We ran ωB97M-V//ωB97X-D3(BJ) on gaseous GeH(vinyl) (name: hydrido(vinyl)germanium) and found that its Ge 4p share of the extra electron's orbital in the relaxed anion is 83 %, its C 2p share of the extra electron's orbital in the relaxed anion is 16 % and its root-mean-square radius of the extra electron's orbital in the relaxed anion is 2.2 Å. We ran ωB97M-V//ωB97X-D3(BJ) on gaseous GeH2Et (name: ethyldihydridogermanium) and found that its Ge 4p share of the extra electron's orbital in the relaxed anion is 66 %, its Ge 4s share of the extra electron's orbital in the relaxed anion is 17 %, its H 1s share of the extra electron's orbital in the relaxed anion is 8 %, its C 2p share of the extra electron's orbital in the relaxed anion is 6 % and its root-mean-square radius of the extra electron's orbital in the relaxed anion is 1.9 Å. We ran ωB97M-V//ωB97X-D3(BJ) on gaseous GeH2F2 (name: difluorogermane) and found that its Ge 4p share of the extra electron's orbital in the relaxed anion is 53 %, its F 2p share of the extra electron's orbital in the relaxed anion is 20 %, its Ge 4s share of the extra electron's orbital in the relaxed anion is 19 %, its H 1s share of the extra electron's orbital in the relaxed anion is 5 % and its root-mean-square radius of the extra electron's orbital in the relaxed anion is 1.7 Å.